LuCo₃P₂ in P6/mmm, constrained to the HfCo₃P₂ lattice; DFT (PBE); electronic density of states near the Fermi level (within about 0.2 eV): 0.584 states/eV per atom; maximum site-projected spin moment: 0.007 μB
Ni₂Pt₂GeSi₃ in Pm, constrained to the Ir₂Pt₂GeSi₃ lattice; rSCAN; electronic density of states near the Fermi level (within about 0.2 eV): 0.290 states/eV per atom
In3Sn2 in Fmmm; DFT-LDA; electronic density of states near the Fermi level (within about 0.2 eV): 0.493 states/eV per atom
hcp Al; r2SCAN meta-GGA; electronic density of states near the Fermi level (within about 0.2 eV): 0.383 states/eV per atom; average Fermi velocity: 15.27 10⁵ m/s
HfTiN₂ in P4/mmm, sheared by +2.4% between the [100] and [001] axes; vdW-DF; electronic density of states near the Fermi level (within about 0.2 eV): 0.444 states/eV per atom; average Fermi velocity: 6.836 10⁵ m/s; E_strain: 2.456 meV/atom; shear stress σs: 3.077 GPa
ZrHf₂Nb₂N₅ in Imm2; DFT (PBEsol); electronic density of states near the Fermi level (within about 0.2 eV): 0.388 states/eV per atom
Ga3N2As in I-4m2, -3% biaxial strain in the (100) plane; AM05; electronic density of states near the Fermi level (within about 0.2 eV): 0.086 states/eV per atom; E_strain: 19.62 meV/atom; average in-plane stress (tensile positive): -7.494 GPa
CaCu5-type SrCu5 in P6/mmm, +3% biaxial strain in the (0001) plane; DFT (PBEsol); electronic density of states near the Fermi level (within about 0.2 eV): 0.434 states/eV per atom